Relaxed structures from a DFT study of Zn on Ga's site at the As core of the Lomer edge dislocation in GaAs (F-43m)

They can include metastable forms and reference structures, such as a clean host or a free molecule. Learned potentials proposed many of the starting structures, and made any amorphous part.

The defect in the dipole's cell (As280Ga279Zn, charge +1), relaxed in r2SCAN:
560
Lattice="19.9079 -20.1493 -2.0116 19.9108 20.1493 1.9971 0 0 16.0337" pbc="T T T"
Ga 19.952 -18.001 -0.01
As 22.047 -16.564 -0.013
As 18.078 -16.504 -0.011
Ga 24.445 -12.284 -0.012
Ga 20.454 -12.249 -0.012
Ga 16.556 -12.14 -0.011
Ga 12.637 -11.976 -0.008
As 26.519 -10.885 -0.01
As 18.542 -10.752 -0.011
As 22.465 -10.813 -0.012
As 10.619 -10.669 -0.005
As 14.645 -10.674 -0.01
Ga 8.621 -6.672 -0.001
Ga 12.605 -6.673 -0.01
Ga 16.515 -6.562 -0.01
Ga 20.389 -6.476 -0.01
Ga 24.404 -6.463 -0.01
Ga 28.511 -6.366 -0.021
Ga 32.546 -6.366 -0.021
As 10.617 -5.366 -0.004
As 6.715 -5.225 -0.001
As 14.515 -5.224 -0.007
As 18.371 -5.036 -0.008
As 22.333 -5.026 -0.008
As 26.376 -4.973 -0.003
As 34.68 -4.974 -0.005
As 30.528 -4.851 0.014
Ga 9.391 -1.244 -0.005
Ga 11.825 -1.247 -0.001
Ga 5.545 -0.824 -0.003
Ga 15.678 -0.824 -0.005
Ga 1.535 -0.741 -0.002
Ga 19.697 -0.742 -0.007
Ga 23.736 -0.697 -0.006
Ga 37.32 -0.697 -0.013
Ga 27.808 -0.633 0.016
Ga 33.252 -0.632 0.013
As 19.554 -19.4 1.994
Ga 18.3 -15.093 1.993
Ga 22.266 -15.142 1.992
As 20.336 -13.67 1.992
As 24.353 -13.74 1.991
As 16.48 -13.515 1.994
Ga 18.549 -9.359 1.993
Ga 22.475 -9.366 1.992
Ga 26.521 -9.387 1.993
Ga 30.528 -9.393 1.993
Ga 10.617 -9.328 1.998
Ga 14.641 -9.33 1.993
As 8.606 -8.014 2.003
As 12.631 -8.014 1.996
As 16.591 -7.93 1.994
As 20.486 -7.899 1.994
As 24.479 -7.927 1.993
As 28.521 -7.867 1.993
Ga 10.605 -4.035 1.999
Ga 6.83 -3.864 2.005
Ga 14.388 -3.864 1.995
Ga 18.168 -3.625 1.995
Ga 22.139 -3.594 1.995
Ga 26.242 -3.493 1.994
Ga 34.815 -3.494 1.991
Zn 30.531 -3.352 1.993
As 8.783 -2.52 1.997
As 12.438 -2.521 2.006
As 5.11 -2.215 2.001
As 16.116 -2.213 2
As 20.052 -2.145 1.998
As 24.058 -2.115 1.996
As 36.996 -2.116 1.989
As 28.227 -2.021 1.994
As 32.83 -2.02 1.991
Ga 8.186 1.906 1.998
Ga 13.035 1.903 2.004
Ga 4.056 2.098 2
Ga 17.172 2.094 2.001
Ga 21.191 2.145 1.999
Ga 25.128 2.208 1.997
Ga 35.93 2.21 1.988
Ga 28.798 2.676 1.993
Ga 32.26 2.677 1.992
As 10.615 3.101 2.001
As 6.244 3.462 1.998
As 14.986 3.455 2.005
As 19.095 3.579 2.003
As 23.068 3.642 2
As 26.775 3.934 1.995
As 34.283 3.934 1.989
As 30.528 4.279 1.992
Ga 8.607 7.719 2
Ga 12.629 7.719 2.001
Ga 16.698 7.861 2.003
Ga 20.69 7.896 2.002
Ga 24.59 8.008 1.998
Ga 28.511 8.173 1.994
As 10.618 9.241 2.002
As 14.626 9.262 2.002
As 18.679 9.331 2.003
As 22.603 9.394 2
As 26.504 9.475 1.998
Ga 24.626 13.585 1.999
Ga 16.744 13.685 2.001
Ga 20.756 13.671 1.999
As 18.812 15.122 1.999
As 22.772 15.11 1.997
Ga 19.951 -18.002 3.998
As 22.046 -16.565 3.995
As 18.077 -16.505 3.998
Ga 24.445 -12.284 3.995
Ga 20.454 -12.249 3.996
Ga 16.556 -12.14 3.998
Ga 12.637 -11.976 4.001
As 26.519 -10.885 3.995
As 18.541 -10.752 3.998
As 22.465 -10.813 3.996
As 10.619 -10.669 4.003
As 14.645 -10.674 3.998
Ga 8.621 -6.672 4.007
Ga 12.605 -6.673 3.999
Ga 16.515 -6.562 3.998
Ga 20.389 -6.476 3.998
Ga 24.404 -6.463 3.996
Ga 28.511 -6.366 4.007
Ga 32.546 -6.366 4.007
As 10.617 -5.366 4.004
As 6.715 -5.225 4.007
As 14.515 -5.224 4.001
As 18.371 -5.036 4
As 22.333 -5.026 3.998
As 26.376 -4.973 3.99
As 34.68 -4.974 3.988
As 30.528 -4.851 3.971
Ga 9.391 -1.244 4.003
Ga 11.825 -1.247 4.008
Ga 5.545 -0.824 4.005
Ga 15.677 -0.824 4.003
Ga 1.535 -0.741 4.006
Ga 19.697 -0.742 4.002
Ga 23.736 -0.697 3.998
Ga 37.321 -0.696 3.99
Ga 27.808 -0.633 3.972
Ga 33.252 -0.632 3.969
As 7.744 0.522 4.001
As 13.482 0.518 4.01
As 3.673 0.695 4.004
As 17.558 0.692 4.006
As 21.59 0.748 4.003
As 25.621 0.829 4.003
As 35.437 0.831 3.994
As 29.283 1.336 3.995
As 31.775 1.336 3.994
Ga 10.617 4.633 4.005
Ga 6.41 4.908 4.003
Ga 14.82 4.904 4.008
Ga 18.875 5.003 4.006
Ga 22.846 5.054 4.004
Ga 26.682 5.305 3.998
Ga 34.377 5.306 3.993
Ga 30.53 5.577 3.995
As 8.585 6.21 4.004
As 12.649 6.209 4.006
As 16.788 6.403 4.008
As 20.809 6.473 4.007
As 24.667 6.633 4.002
As 28.52 6.841 3.998
As 32.539 6.841 3.994
Ga 14.626 10.761 4.005
Ga 18.67 10.78 4.006
Ga 22.596 10.787 4.004
Ga 26.504 10.82 4.002
As 16.668 12.219 4.004
As 20.658 12.246 4.003
As 24.553 12.216 4.003
As 12.626 12.281 4.004
Ga 22.97 16.522 4.001
Ga 19.006 16.556 4.002
As 21.089 18.003 3.999
As 19.548 -19.402 6.002
Ga 18.298 -15.094 6.002
Ga 22.265 -15.142 6
As 20.335 -13.671 6
As 24.352 -13.741 5.998
As 16.48 -13.515 6.002
Ga 18.548 -9.36 6.002
Ga 22.473 -9.367 6
Ga 26.513 -9.397 6.003
Ga 10.617 -9.328 6.007
Ga 14.64 -9.33 6.002
As 8.606 -8.013 6.011
As 12.631 -8.014 6.004
As 16.591 -7.93 6.003
As 20.485 -7.899 6.002
As 24.477 -7.929 6
As 28.514 -7.883 6
Ga 10.605 -4.035 6.008
Ga 6.829 -3.864 6.013
Ga 14.39 -3.863 6.004
Ga 18.172 -3.625 6.003
Ga 22.147 -3.595 6.001
Ga 26.241 -3.523 5.994
Ga 34.817 -3.523 5.992
Ga 30.53 -3.408 5.979
As 8.782 -2.52 6.005
As 12.438 -2.521 6.015
As 5.107 -2.215 6.009
As 16.118 -2.214 6.008
As 20.058 -2.146 6.005
As 24.07 -2.116 6.002
As 36.984 -2.115 5.995
As 28.233 -2.023 5.991
As 32.824 -2.023 5.987
Ga 8.185 1.906 6.006
Ga 13.035 1.903 6.012
Ga 4.056 2.097 6.008
Ga 17.173 2.094 6.009
Ga 21.193 2.145 6.007
Ga 25.13 2.207 6.005
Ga 35.929 2.209 5.995
Ga 28.797 2.677 5.994
Ga 32.261 2.678 5.993
As 10.615 3.101 6.009
As 6.243 3.462 6.005
As 14.986 3.455 6.013
As 19.096 3.579 6.011
As 23.069 3.641 6.01
As 26.774 3.935 6.003
As 34.283 3.935 5.998
As 30.529 4.279 6
Ga 8.607 7.719 6.008
Ga 12.629 7.719 6.01
Ga 16.698 7.861 6.011
Ga 20.69 7.896 6.011
Ga 24.59 8.008 6.007
Ga 28.511 8.173 6.002
As 10.618 9.241 6.008
As 14.626 9.262 6.008
As 18.679 9.331 6.01
As 22.603 9.394 6.009
As 26.504 9.475 6.006
Ga 24.626 13.585 6.008
Ga 16.744 13.685 6.007
Ga 20.756 13.671 6.008
As 18.812 15.122 6.005
As 22.772 15.11 6.005
Ga 19.948 -18.004 8.006
As 22.043 -16.566 8.003
As 18.073 -16.508 8.005
Ga 24.442 -12.288 8.004
Ga 20.453 -12.249 8.004
Ga 16.556 -12.14 8.006
Ga 12.637 -11.976 8.009
As 26.516 -10.891 8.005
As 18.541 -10.752 8.006
As 22.464 -10.813 8.004
As 10.619 -10.668 8.012
As 14.644 -10.674 8.007
Ga 8.621 -6.672 8.016
Ga 12.605 -6.673 8.007
Ga 16.515 -6.562 8.006
Ga 20.388 -6.477 8.006
Ga 24.397 -6.47 8.005
Ga 28.48 -6.387 8.004
Ga 32.577 -6.387 8.004
As 10.617 -5.366 8.013
As 6.715 -5.225 8.016
As 14.515 -5.224 8.01
As 18.371 -5.036 8.008
As 22.333 -5.026 8.007
As 26.369 -4.976 8.003
As 34.686 -4.977 8.001
As 30.528 -4.86 8.009
Ga 9.391 -1.243 8.011
Ga 11.825 -1.246 8.016
Ga 5.543 -0.824 8.013
Ga 15.68 -0.824 8.012
Ga 1.531 -0.743 8.014
Ga 19.701 -0.743 8.01
Ga 23.743 -0.701 8.006
Ga 37.314 -0.7 7.999
Ga 27.833 -0.632 7.997
Ga 33.226 -0.631 7.993
As 7.742 0.521 8.009
As 13.484 0.517 8.018
As 3.67 0.694 8.012
As 17.561 0.691 8.014
As 21.595 0.746 8.011
As 25.632 0.821 8.008
As 35.425 0.823 7.999
As 29.285 1.345 8.003
As 31.773 1.345 8.002
Ga 10.617 4.632 8.013
Ga 6.409 4.907 8.011
Ga 14.821 4.903 8.016
Ga 18.876 5.002 8.015
Ga 22.847 5.053 8.013
Ga 26.682 5.305 8.007
Ga 34.376 5.306 8.001
Ga 30.53 5.576 8.004
As 8.585 6.208 8.012
As 12.649 6.207 8.013
As 16.789 6.402 8.016
As 20.81 6.473 8.015
As 24.667 6.633 8.011
As 28.52 6.841 8.007
As 32.538 6.841 8.002
Ga 10.62 10.746 8.015
Ga 14.633 10.751 8.015
Ga 18.672 10.779 8.014
Ga 22.596 10.787 8.013
Ga 26.504 10.82 8.01
As 16.669 12.218 8.011
As 20.659 12.246 8.012
As 24.553 12.216 8.011
As 12.633 12.265 8.012
Ga 22.967 16.522 8.009
Ga 18.999 16.553 8.008
As 21.084 18.003 8.007
As 19.548 -19.401 10.011
Ga 18.298 -15.094 10.009
Ga 22.264 -15.144 10.008
As 20.334 -13.671 10.008
As 24.351 -13.743 10.007
As 16.48 -13.515 10.011
Ga 18.548 -9.36 10.01
Ga 22.472 -9.368 10.009
Ga 26.511 -9.399 10.009
Ga 10.617 -9.327 10.015
Ga 14.64 -9.33 10.01
As 8.606 -8.013 10.02
As 12.631 -8.014 10.012
As 16.591 -7.93 10.011
As 20.485 -7.899 10.011
As 24.476 -7.93 10.01
As 28.516 -7.882 10.01
Ga 10.605 -4.035 10.016
Ga 6.829 -3.864 10.021
Ga 14.39 -3.863 10.012
Ga 18.173 -3.625 10.012
Ga 22.148 -3.597 10.012
Ga 26.238 -3.526 10.011
Ga 34.819 -3.526 10.008
Ga 30.531 -3.374 10.01
As 8.782 -2.52 10.013
As 12.438 -2.521 10.023
As 5.106 -2.215 10.017
As 16.119 -2.214 10.017
As 20.06 -2.146 10.014
As 24.072 -2.116 10.013
As 36.982 -2.116 10.006
As 28.233 -2.023 10.011
As 32.824 -2.023 10.008
Ga 8.184 1.905 10.014
Ga 13.036 1.902 10.02
Ga 4.054 2.096 10.017
Ga 17.175 2.093 10.018
Ga 21.195 2.143 10.015
Ga 25.136 2.202 10.014
Ga 35.922 2.204 10.004
Ga 28.797 2.678 10.009
Ga 32.262 2.679 10.008
As 10.615 3.099 10.017
As 6.242 3.461 10.014
As 14.988 3.454 10.021
As 19.098 3.578 10.019
As 23.073 3.638 10.017
As 26.774 3.935 10.012
As 34.283 3.936 10.006
As 30.529 4.279 10.009
Ga 8.605 7.714 10.017
Ga 12.631 7.714 10.018
Ga 16.701 7.857 10.02
Ga 20.691 7.896 10.019
Ga 24.59 8.008 10.015
Ga 28.511 8.173 10.011
As 10.618 9.236 10.017
As 14.628 9.256 10.018
As 18.68 9.33 10.018
As 22.604 9.393 10.017
As 26.504 9.475 10.015
Ga 24.626 13.585 10.016
Ga 16.751 13.678 10.015
Ga 20.756 13.67 10.016
As 18.812 15.122 10.013
As 22.771 15.11 10.013
Ga 19.951 -18.003 12.015
As 22.045 -16.565 12.012
As 18.077 -16.505 12.013
Ga 24.442 -12.288 12.011
Ga 20.453 -12.249 12.013
Ga 16.556 -12.14 12.015
Ga 12.637 -11.976 12.018
As 26.516 -10.891 12.013
As 18.541 -10.752 12.014
As 22.464 -10.814 12.013
As 10.619 -10.669 12.02
As 14.644 -10.674 12.015
Ga 8.621 -6.672 12.024
Ga 12.605 -6.673 12.016
Ga 16.515 -6.562 12.015
Ga 20.388 -6.477 12.015
Ga 24.397 -6.47 12.016
Ga 28.48 -6.387 12.016
Ga 32.577 -6.387 12.015
As 10.617 -5.366 12.021
As 6.715 -5.225 12.024
As 14.515 -5.224 12.018
As 18.371 -5.036 12.017
As 22.333 -5.026 12.017
As 26.369 -4.976 12.018
As 34.686 -4.977 12.016
As 30.528 -4.86 12.01
Ga 9.39 -1.243 12.02
Ga 11.825 -1.246 12.024
Ga 5.543 -0.824 12.022
Ga 15.68 -0.824 12.02
Ga 1.53 -0.743 12.023
Ga 19.701 -0.743 12.019
Ga 23.743 -0.701 12.019
Ga 37.314 -0.7 12.012
Ga 27.833 -0.632 12.025
Ga 33.226 -0.631 12.021
As 7.742 0.521 12.018
As 13.484 0.517 12.027
As 3.67 0.694 12.021
As 17.561 0.691 12.023
As 21.595 0.746 12.02
As 25.632 0.821 12.02
As 35.425 0.823 12.011
As 29.285 1.345 12.016
As 31.773 1.345 12.015
Ga 10.617 4.63 12.021
Ga 6.408 4.906 12.019
Ga 14.822 4.901 12.024
Ga 18.877 5.001 12.023
Ga 22.848 5.053 12.02
Ga 26.682 5.305 12.017
Ga 34.376 5.306 12.011
Ga 30.53 5.576 12.014
As 8.585 6.206 12.021
As 12.65 6.205 12.022
As 16.791 6.399 12.025
As 20.81 6.472 12.023
As 24.667 6.633 12.019
As 28.52 6.841 12.015
As 32.538 6.841 12.011
Ga 10.62 10.741 12.021
Ga 14.636 10.749 12.022
Ga 18.673 10.777 12.023
Ga 22.596 10.787 12.021
Ga 26.504 10.82 12.019
As 16.67 12.217 12.021
As 20.659 12.246 12.02
As 24.553 12.216 12.02
As 12.631 12.266 12.021
Ga 22.966 16.522 12.018
Ga 18.998 16.552 12.018
As 21.082 18.002 12.016
As 19.553 -19.4 14.019
Ga 18.299 -15.093 14.018
Ga 22.265 -15.142 14.017
As 20.335 -13.67 14.017
As 24.353 -13.741 14.017
As 16.48 -13.515 14.019
Ga 18.548 -9.36 14.018
Ga 22.473 -9.367 14.018
Ga 26.513 -9.397 14.016
Ga 10.617 -9.328 14.024
Ga 14.64 -9.33 14.018
As 8.606 -8.014 14.028
As 12.631 -8.014 14.021
As 16.591 -7.93 14.02
As 20.485 -7.899 14.019
As 24.477 -7.929 14.02
As 28.514 -7.883 14.019
Ga 10.605 -4.035 14.025
Ga 6.829 -3.864 14.03
Ga 14.39 -3.863 14.02
Ga 18.172 -3.625 14.021
Ga 22.147 -3.596 14.022
Ga 26.241 -3.523 14.027
Ga 34.817 -3.523 14.025
Ga 30.531 -3.408 14.04
As 8.782 -2.52 14.022
As 12.438 -2.521 14.031
As 5.107 -2.215 14.026
As 16.118 -2.214 14.025
As 20.058 -2.146 14.023
As 24.07 -2.116 14.023
As 36.984 -2.115 14.017
As 28.233 -2.023 14.031
As 32.824 -2.023 14.028
Ga 8.185 1.905 14.023
Ga 13.036 1.903 14.029
Ga 4.055 2.097 14.025
Ga 17.173 2.093 14.026
Ga 21.193 2.144 14.024
Ga 25.13 2.207 14.023
Ga 35.929 2.209 14.014
Ga 28.797 2.677 14.025
Ga 32.261 2.678 14.024
As 10.615 3.099 14.026
As 6.243 3.461 14.023
As 14.987 3.454 14.03
As 19.097 3.578 14.028
As 23.069 3.641 14.024
As 26.774 3.935 14.02
As 34.283 3.935 14.015
As 30.529 4.279 14.018
Ga 8.605 7.714 14.024
Ga 12.631 7.714 14.026
Ga 16.701 7.857 14.027
Ga 20.691 7.896 14.027
Ga 24.59 8.008 14.023
Ga 28.511 8.173 14.019
As 10.618 9.235 14.026
As 14.628 9.256 14.026
As 18.68 9.33 14.028
As 22.604 9.393 14.025
As 26.504 9.475 14.023
Ga 24.626 13.585 14.024
Ga 16.751 13.678 14.026
Ga 20.756 13.67 14.025
As 18.812 15.122 14.023
As 22.771 15.11 14.022
As 7.743 0.522 16.026
As 13.482 0.518 16.035
As 3.673 0.695 16.029
As 17.558 0.692 16.031
As 21.59 0.748 16.028
As 25.621 0.829 16.024
As 35.437 0.831 16.015
As 29.284 1.335 16.023
As 31.775 1.336 16.022
Ga 10.617 4.632 16.03
Ga 6.409 4.907 16.028
Ga 14.821 4.903 16.033
Ga 18.876 5.003 16.032
Ga 22.846 5.054 16.029
Ga 26.682 5.304 16.025
Ga 34.377 5.305 16.02
Ga 30.53 5.577 16.022
As 8.585 6.208 16.03
As 12.649 6.208 16.031
As 16.789 6.402 16.034
As 20.809 6.473 16.032
As 24.667 6.633 16.028
As 28.52 6.841 16.023
As 32.539 6.841 16.019
Ga 10.619 10.746 16.028
Ga 14.633 10.751 16.028
Ga 18.672 10.779 16.031
Ga 22.596 10.787 16.03
Ga 26.504 10.819 16.027
As 16.669 12.218 16.031
As 20.659 12.246 16.029
As 24.553 12.216 16.028
As 12.633 12.265 16.03
Ga 22.967 16.522 16.027
Ga 18.999 16.553 16.029
As 21.084 18.003 16.025
